First-principles data

We ran LDA on Mo2Al [Cmcm, No. 63] and found that its mean density of states in a window of roughly ±0.2 eV centred on EF is 0.541 states/eV per atom.
When NbRu2Al [Fm-3m, No. 225] (+1.5% uniaxial deformation along [111]) is calculated with LDA, the mean density of states in a window of roughly ±0.2 eV centred on EF is 0.079 states/eV per atom.